Computed values

amorphous HfO2 with 6.7 F per nm², surface Hf atom (bonded to 3 O and 3 F, and to O of the adsorbate; 2.7 Å below the adsorbate-free surface's top heavy atom) beside intact adsorbed MoO2Cl2, coverage 0.84 per nm²
functional: r2SCAN on r2SCAN+rVV10 geometries
remark: one small patch, and a learned potential made the glass; the surface is metastable, as it has a lower form; at best metastable, as a reacted form is lower
Bader charge on Hf in the ground state: 2.70 e
net Bader charge of the core-ionized hafnium atom, core-hole charge included: 2.88 e